Simulation summary

According to PBEsol, CuPt2Mo (P4/mmm) has an electronic density of states near the Fermi level (within about 0.2 eV) of 0.518 states/eV per atom, an average Fermi velocity of 5.409 10⁵ m/s, a polycrystalline shear modulus in the Voigt-Reuss-Hill approximation of 122.5 GPa, a Young's modulus (Voigt–Reuss–Hill average) of 316.8 GPa, an elastic stiffness c11 of 466.2 GPa and an elastic stiffness c12 of 117.5 GPa.